gaseous SF5Cl (name: chloropentafluorosulfur) was studied in binary-encounter-Bethe (BEB) theory on G0W0 levels//ωB97X-D3(BJ) (remark: not checked against measurements), where its electron-impact ionization rate coefficient (Maxwellian electrons, kT = 2 eV) equals 4.5e-17 m³/s, its electron-impact ionization rate coefficient (Maxwellian electrons, kT = 3 eV) equals 6.3e-16 m³/s, its electron-impact ionization rate coefficient (Maxwellian electrons, kT = 5 eV) equals 6.4e-15 m³/s and its electron-impact ionization rate coefficient (Maxwellian electrons, kT = 10 eV) equals 4.8e-14 m³/s.

Within r2SCAN on PBEsol geometries, oxygen atoms inserted at random interstitial positions in CoSi (cobalt monosilicide) (space group P2<sub>1</sub>3, No. 198) (6.2 per 100 lattice sites, begun with parallel moments) (remark: this functional tends to overestimate metals' moments) is found to have a mean size of an atom's magnetic moment of 0.11 μB and a largest size of an atom's magnetic moment of 1.10 μB.

An O atom (of a hydroxyl; neighbours Ga at 1.85 Å (which has 4 O), In at 2.21 Å (6 O); H at 1.000 Å; 1.0 Å from the defect) at interstitial H (charge +1; as a hydroxyl; nearest metals Ga at 2.4 Å, In at 2.6 Å, In at 2.9 Å, Zn at 3.0 Å and Ga at 3.1 Å) in amorphous 2:3:1 indium-gallium-zinc oxide was studied in r2SCAN with a full core hole (remark: such values missed their lab check; a learned potential made the glass; includes a lasting rearrangement of the glass), where its shift of the onset of the O K-edge absorption (relative to the same atom without the defect) equals 2.31 eV and its shift of the centroid of the O K-edge absorption (relative to the same atom without the defect) equals 1.58 eV.

A Cl atom (in ClF2; bonded to 2 F, and to O of the surface) of reacted ClF3 (split into ClF2 (on O) and F (on Ti)) on bare anatase TiO2(101) (coverage 0.86 per nm²) was studied in PBEsol ΔSCF on r2SCAN+rVV10 geometries (remark: its lab check passed, but had no case like this; other products may be lower; less sure, as electrons probably drifted into a level that the hole pulls down), where its core-level Cl 2p3/2 binding energy (from the vacuum level of the adsorbate-free surface, calibrated to one measured line) equals 209.35 eV.

A Ga atom (bonded to 6 O; 3.70 Å from the defect) at an O vacancy with one H 2.0 Å away (charge -1; as H on metal; the missing O was bonded to 3 Ga; the metals nearest to the vacant site are Ga at 1.2 Å, Ga at 1.5 Å, Ga at 2.9 Å, Ga at 3.3 Å and Ga at 3.5 Å) in amorphous gallium zinc oxide with an atomic Ga:Zn ratio of 5:1 was studied in LAK on r2SCAN geometries (remark: such values missed their lab check; a learned potential made the glass; metals trap two of the electrons; includes a lasting rearrangement of the glass), where its quadrupole coupling C_Q of ⁷¹Ga equals -18.9 MHz.

Within PBEsol ΔSCF on r2SCAN+rVV10 geometries, a surface W atom (bonded to O and 10 W, and to O of the adsorbate; 1.0 Å below the adsorbate-free surface's top heavy atom; one of 2 alike) beside the adsorbed product of the step MoO2Cl2 → MoO2Cl* + Cl* on (110) surface of tungsten with a 2×1 superstructure of oxygen in threefold hollows at half-monolayer coverage (coverage 0.88 per nm²) (remark: its lab check passed, but had no case like this; the product may have lower forms) is found to have a core-level W 4f7/2 binding energy (from the Fermi level, calibrated to one measured line) of 31.76 eV and a core-level W 4f7/2 binding-energy shift (relative to the substrate's own line) of 0.37 eV.

ZrCl<sub>4</sub> on 4H-SiC(000-1) terminated by one H atom per surface C atom (coverage 1.02 per nm², intact) was studied in HSE06-D3//r2SCAN+rVV10 (remark: not checked against measurements), where its adsorption energy (negative if bound) equals -0.62 eV.

(0001)-oriented wurtzite AlN between shorted (111)-oriented platinum electrodes (8 cation planes thick, fcc Pt strained to fit the film, single domain, with 1/3 F added for each outermost cation at its top interface, polarized toward the top interface) was studied in LDA on r2SCAN+rVV10 geometries (remark: not checked against measurements; an electrode reconstructed), where its out-of-plane electric field in the film (negative if it opposes the polarization) equals -3.1 MV/cm.

Within HSE06 on r2SCAN geometries, an O atom (bonded to 1 Ga and 3 Zn at 1.88 to 2.10 Å) in amorphous 1:3:6 indium-gallium-zinc oxide (defect-free, quenched sample 7) (remark: such values missed their lab check; a learned potential made the glass; the sign means little, as η is near 1) is found to have a quadrupole coupling C_Q of ¹⁷O of -1.96 MHz.

Within r2SCAN on HSE06 geometries, Y on Al's site next to a vacancy of O in alpha-Al2O3 (space group R-3c) (charge +1, spin 1/2, about C1 symmetry, nucleus: Y with 9 O at 2.07 to 3.04 Å, part of the defect, 3.06 Å from the atom with the most spin) is found to have a net spin on the atom (in its Voronoi cell) of 0.236 electrons.

Within HSE06 + one-dimensional multiphonon theory, Te on O's site in bixbyite In2O3 (space group Ia-3) (net spin 0 μB at charge +2 and 1 μB at charge +1) (remark: one charge is never the lowest (negative U); from an extrapolated curve; other routes probably dominate; such values missed their lab check badly, and real capture can be far faster) is found to have a direct multiphonon capture cross-section at 300 K (electron capture at charge +2) of 1.6e-17 cm², a direct multiphonon capture cross-section at 150 K (electron capture at charge +2) of 9.8e-19 cm², a direct multiphonon capture cross-section at 450 K (electron capture at charge +2) of 4.5e-17 cm², a direct multiphonon capture coefficient at 300 K (electron capture at charge +2) of 3.9e-10 cm³/s and an activation energy of the capture cross-section near 300 K (electron capture at charge +2) of 0.08 eV.

Within r2SCAN-D4//ωB97X-D3(BJ), the gas-phase dissociative electron attachment e⁻ + PMe2(SiMe3) → PMe(SiMe3) + CH3⁻ (remark: not checked against measurements) is found to have a thermochemical threshold energy at 0 K of 2.89 eV.

Within harmonic transition-state theory on optB88-vdW//rev-vdW-DF2, the reaction Al(CH3)2Cl* → Al(CH3)Cl* + CH3* on Al-terminated γ-TiAl(110) precovered with 3.7 CH3CH(CH3)O per nm² (1.37 nm² cell) (remark: the same calculation in rev-vdW-DF2 missed its lab check on clean surfaces' barriers; an adsorbed state may be short-lived; the layer rearranges into a higher form than its reference, and a lower one may exist; the search may have missed a lower arrangement of the layer; no saddle, as the path falls straight to the products; may be too fast, as any rise to the separated fragments isn't counted) is found to have a log10 of the forward rate constant in s⁻¹ (200 °C) of 6.5, a log10 of the forward rate constant in s⁻¹ (300 °C) of 7.1 and a log10 of the forward rate constant in s⁻¹ (400 °C) of 7.5.

(100) cleavage of PtSi (platinum silicide) (space group Pnma, No. 62) (MnP-type structure, axes b < a < c, cut between atomic planes 0.81 Å apart, with Si outermost on both sides) was studied in r2SCAN+rVV10 on r2SCAN geometries (remark: not checked against measurements; in r2SCAN the structure is unstable, or nearly so, even before it's strained), where its relaxed work of separation (both faces together, in the 1×1 cell) equals 3.78 J/m² and its rigid work of separation (both faces together, unrelaxed) equals 4.21 J/m².

A Ga<sub>Ni</sub> center in Ni<sub>3</sub>Si (trinickel silicide) (space group Pm-3m, No. 221) was studied in RPBE on r2SCAN geometries (remark: not checked against measurements), where its solution energy (against bulk Ga and bulk Ni) equals 0.23 eV.

An O atom (bonded to 2 In and 2 Zn; 2.64 Å from the defect) at interstitial H (charge -1; as H on metal; nearest metals Zn at 1.7 Å, In at 2.0 Å, Zn at 2.8 Å, In at 3.3 Å and Zn at 3.4 Å) in amorphous 1:1:4 indium-gallium-zinc oxide was studied in DFT-r2SCAN (remark: such values missed their lab check; a learned potential made the glass; usually not the lowest form at this charge), where its quadrupole coupling C_Q of ¹⁷O equals -2.27 MHz and its field-gradient asymmetry η equals 0.52.